According to r²SCAN, the Mössbauer hyperfine parameters of 193Ir in tetragonal Y3Rh2Ir (space group P4/mmm, #123) has an Ir Mössbauer isomer shift with respect to iridium metal of 1.52 mm/s.
According to r²SCAN, the Mössbauer hyperfine parameters of 193Ir in tetragonal Ba3IrO6 (space group P4/mnc, #128) has an Ir Mössbauer isomer shift with respect to iridium metal of 1.01 mm/s.